Simulation summary

Crystal  Space group  System  Functional  Median photon energy of the optical transitions [eV]
ordered Sr0.5Ca0.5TiO3  P4/mmm  1/1 superlattice  DFT-HSE06  8.517
Al2S2Te  I41md  -  DFT-HSE06  6.907
ordered CuAl0.5Ga0.5S2  I-4  1/1 superlattice  DFT-HSE06  7.420
SrZnPF  P4/nmm  -  DFT-r2SCAN  5.009
rhombohedral KNbO3  R3m  -  DFT-HSE06  8.993
delafossite copper scandium oxide  R-3m  -  DSH  8.827
Cu4Ge2TeSSe4  Cm  1 + 1 superlattice  N12  2.276
Mg2C (dimagnesium carbide)  Fm-3m  -  TM  4.209
CeS2 (cerium disulfide)  Fm-3m  -  DFT (LDA)  1.909
ordered Sc0.5Al0.5N  Pmc21  -  r2SCANh  7.745
Ca2PN3  Cmc21  -  RS-DDH  9.851
AlGaS2Te  Imm2  1/1 superlattice  r2SCAN+rVV10  5.887